Calculated properties

HfTaW2Si2 (Fmm2), (110) surface, 8.7 Å film by HSE06 => electronic density of states near the Fermi level (within about 0.2 eV) 0.546 states/eV per atom
HfZrCSb (P-3m1) by BEEF-vdW => electronic density of states near the Fermi level (within about 0.2 eV) 0.492 states/eV per atom
RhNi3 (Pm-3m), (111) surface, 8.2 Å film by PBEsol (remark: doubtful) => electronic density of states near the Fermi level (within about 0.2 eV) 1.748 states/eV per atom
B1 Ca1 Ru1 (P4/nmm), (101)-oriented surface, 10.6 Å slab by mBEEF => electronic density of states near the Fermi level (within about 0.2 eV) 0.452 states/eV per atom
Ag1 Mg5 Sn4 (P4/mmm), (110)-oriented surface, 9.4 Å slab by HSE06 (remark: doubtful) => electronic density of states near the Fermi level (within about 0.2 eV) 0.324 states/eV per atom
Ca1 Pb1 Zn1 (P63mc), (11-20)-oriented surface, 11.8 Å slab by PBEsol => electronic density of states near the Fermi level (within about 0.2 eV) 0.242 states/eV per atom
Au1 Cu2 Zn1, (100) slab, ≈8 Å thick, Au → Ag substitution at the outermost Au sites by SG4 (remark: doubtful) => electronic density of states near the Fermi level (within about 0.2 eV) 0.306 states/eV per atom
Ti4TaAl5 (P4/mmm), (101) surface, 8.3 Å film by PBEsol => electronic density of states near the Fermi level (within about 0.2 eV) 1.020 states/eV per atom
Al1 Au2 Ti5 (I4/mmm), (100)-oriented surface, 10.0 Å slab by r2SCAN => electronic density of states near the Fermi level (within about 0.2 eV) 1.105 states/eV per atom
Ca1 Ga4 (C2/m) by SCAN+rVV10 => electronic density of states near the Fermi level (within about 0.2 eV) 0.172 states/eV per atom
Ga2 La1 Pd1 Rh1 (P4/nmm), (100)-oriented surface, 4.3 Å slab by r2SCAN => electronic density of states near the Fermi level (within about 0.2 eV) 0.411 states/eV per atom
Ta6 Ti1 W5 (Immm), (001)-oriented surface, 20.5 Å slab by r2SCAN => electronic density of states near the Fermi level (within about 0.2 eV) 0.878 states/eV per atom